DFT results

lithium calcium manganese arsenide (Li3CaMnAs3) [R-3] | DFT (r2SCAN) | largest local magnetic moment (spin contribution): 2.912 μ_B
gold iron fluoride (AuFeF4) [I4/mcm] | PBE+U | largest local magnetic moment (spin contribution): 4.390 μ_B